DFT (r2SCAN) predicts that TiFeGe (P-62m) has a Fermi velocity (RMS average) of 2.14 10⁵ m/s and a squared plasma energy (ħω_p)² of the majority spin channel less that of the minority channel of 0.0 eV².

DFT (r2SCAN) gives Ra1 S8 Zr4 (R-3m) a Fermi velocity (RMS average) of 4.27 10⁵ m/s and a middle plasma frequency divided by the lowest of 5.6.

DFT (r2SCAN) predicts that KLuZn2Ge2 (P-3m1) has a Fermi velocity (RMS average) of 4.62 10⁵ m/s and a middle plasma frequency divided by the lowest of 4.8.

DFT (r2SCAN) predicts that Ge1 Mn1 Pd1 (P-62m) has a Fermi velocity (RMS average) of 4.87 10⁵ m/s and a squared plasma energy (ħω_p)² of the majority spin channel less that of the minority channel of 7.2 eV².

DFT (r2SCAN) gives B4 Mn2 V1 (Immm) a Fermi velocity (RMS average) of 4.40 10⁵ m/s and a squared plasma energy (ħω_p)² of the majority spin channel less that of the minority channel of -0.9 eV².

DFT (r2SCAN) gives Ga2 Zr3 (P4/mbm) a Fermi velocity (RMS average) of 2.57 10⁵ m/s.

DFT (r2SCAN) gives Ni3Ti-type TiPt3 a Fermi velocity (RMS average) of 2.74 10⁵ m/s.

DFT (r2SCAN) predicts that As1 Se3 Zr3 (Pm-3m) has a Fermi velocity (RMS average) of 6.37 10⁵ m/s and a plasma frequency anisotropy ωp,max/ωp,min of 1.00.

DFT (r2SCAN) gives ZrAuAl (Pnma) a Fermi velocity (RMS average) of 3.99 10⁵ m/s.

DFT (r2SCAN) predicts that Ca4 Ga3 Te1 (Cmcm) has a Fermi velocity (RMS average) of 3.77 10⁵ m/s and a middle plasma frequency divided by the lowest of 3.7.

DFT (r2SCAN) predicts that Ge1 Mn1 Mo1 (F-43m) has a Fermi velocity (RMS average) of 5.83 10⁵ m/s and a squared plasma energy (ħω_p)² of the majority spin channel less that of the minority channel of -18.5 eV².

DFT (r2SCAN) predicts that In5 Y3 (Cmcm) has a Fermi velocity (RMS average) of 4.60 10⁵ m/s.

DFT (r2SCAN) gives cementite-type Pd3P a Fermi velocity (RMS average) of 4.92 10⁵ m/s.

DFT (r2SCAN) predicts that Bi1 Ni3 S2 (I4/mmm) has a Fermi velocity (RMS average) of 4.33 10⁵ m/s and a middle plasma frequency divided by the lowest of 1.5.

DFT (r2SCAN) gives La2 Pb1 Zn5 (Cmcm) a Fermi velocity (RMS average) of 3.61 10⁵ m/s and a middle plasma frequency divided by the lowest of 1.3.

DFT (r2SCAN) predicts that B4 Hf1 Ta1 (P6/mmm) has a Fermi velocity (RMS average) of 10.00 10⁵ m/s.

DFT (r2SCAN) gives Mo3 P2 Si1 Zr3 (P-62m) a Fermi velocity (RMS average) of 2.75 10⁵ m/s and a plasma frequency anisotropy ωp,max/ωp,min of 1.64.

DFT (r2SCAN) gives Hf3AsSe3 (P63/m) a Fermi velocity (RMS average) of 2.66 10⁵ m/s and a plasma frequency anisotropy ωp,max/ωp,min of 1.79.

DFT (r2SCAN) predicts that B2 YIr (Pm-3m) has a Fermi velocity (RMS average) of 6.53 10⁵ m/s.

DFT (r2SCAN) predicts that B2 Rh2 Ta1 (P31) has a Fermi velocity (RMS average) of 1.76 10⁵ m/s.

DFT (r2SCAN) predicts that Rh3 Ti4 (R-3) has a Fermi velocity (RMS average) of 2.30 10⁵ m/s.

DFT (r2SCAN) gives Al12 W1 (Im-3) a Fermi velocity (RMS average) of 5.56 10⁵ m/s.

DFT (r2SCAN) predicts that Y3Ni2Ge3 (Cmcm) has a Fermi velocity (RMS average) of 4.16 10⁵ m/s.

DFT (r2SCAN) predicts that Fe1 Sb1 Sc1 (F-43m) has a Fermi velocity (RMS average) of 3.06 10⁵ m/s and a squared plasma energy (ħω_p)² of the majority spin channel less that of the minority channel of 0.0 eV².